According to r²SCAN, AuAl (P4/nmm) has a D(E) averaged from about 0.4 eV below to about 0.4 eV above EF of 0.254 states/eV per atom.
According to rVV10, neutral interstitial Li (Li_i) in Ta2Sn3Se10 (P-3m1) (45-atom supercell) has a D(E) averaged from about 0.4 eV below to about 0.4 eV above EF of 0.397 states/eV per atom.
At the PBEsol level, a substitutional Cd impurity at the Au site (Cd_Au) in Ba2AuZn3 (Fmmm) (1 in every 4 substituted) shows a D(E) averaged from about 0.4 eV below to about 0.4 eV above EF of 0.705 states/eV per atom.
According to LDA, a neutral missing Ti atom (v_Ti) (12-fold site) in Ti2As (P31m) (54-atom supercell) has a D(E) averaged from about 0.4 eV below to about 0.4 eV above EF of 0.813 states/eV per atom.